[r2SCAN] (111)-oriented C surface (Fd-3m, No. 227), reconstructed surface, 2.52 × 4.36 Å in-plane cell, 18.5 Å slab cleaved across a 1.54 Å interlayer gap (remark: may be a surface state): depth of the highest filled level below the vacuum level = 5.00 eV
[r2SCAN] Si (Fd-3m), cleavage through a sheet of P on Si sites in the (111) plane, 1.95 P per nm² or 1 per 4 primitive cells of the plane, neutral cell, cut between atomic planes 2.36 Å apart, with P on the relaxed surface after cleaving (remark: may depend on the slab's thickness; may be a surface state): depth of the highest filled level below the vacuum level (of the face with P) = 5.00 eV
[r2SCAN] CaF2 (Fm-3m), (311) surface, fluorite-type structure, 16.4 Å slab, relaxed in the 1×1 cell, a corrugated cut whose sides interlock by 0.82 Å, with F outermost on both sides (remark: may be a surface state): depth of the highest filled level below the vacuum level = 8.65 eV
[r2SCAN] Si3N4 (P63/m), (11-20) surface, β-Si3N4-type structure, 19.0 Å slab, relaxed in the 1×1 cell, a cut that shares one atomic plane's atoms between the two sides, with N outermost on both sides (remark: may be a surface state): depth of the highest filled level below the vacuum level = 5.21 eV
[r2SCAN] AlN (P63mc, No. 186), cleavage through a sheet of interstitial H in the (10-10) plane, wurtzite phase, H areal density 3.24 nm⁻² (1 per 2 in-plane primitive cells), neutral supercell, cleavage plane between atomic layers separated by 1.79 Å, mixed Al/N termination on each side, H on the relaxed cleavage surface (remark: may depend on the slab's thickness; may be a surface state): depth of the highest filled level below the vacuum level (of the face with H) = 4.12 eV
[r2SCAN] (11-20)-oriented LiNbO3 surface (R3c, No. 161), LiNbO3-type structure, 15.4 Å slab, relaxed in the 1×1 cell, a corrugated cut whose sides interlock by 0.73 Å, with O outermost on both sides (remark: a lower structure may be missing; may be a surface state): depth of the highest filled level below the vacuum level = 8.26 eV
[r2SCAN] (110)-oriented SiC surface (F-43m, No. 216), relaxed 1×1 slab, Si–C-terminated on both sides, thickness 18.5 Å, interlayer spacing 1.54 Å at the cleavage plane (remark: may be a surface state): depth of the highest filled level below the vacuum level = 5.66 eV
[r2SCAN] (210)-oriented MgO surface (Fm-3m, No. 225), 15.9 Å slab, cut between atomic planes 0.94 Å apart, with Mg and O outermost on both sides, reconstructed in a cell of 4.20 × 9.38 Å (remark: may be a surface state): depth of the highest filled level below the vacuum level = 5.53 eV
[r2SCAN] (-201)-oriented Ga2O3 surface (C2/m, No. 12), β-gallia-type structure, axes b < c < a, β = 104°, 18.8 Å slab, relaxed in the 1×1 cell, a corrugated cut whose sides interlock by 0.03 Å, with Ga outermost on both sides (remark: may be a surface state): depth of the highest filled level below the vacuum level = 7.53 eV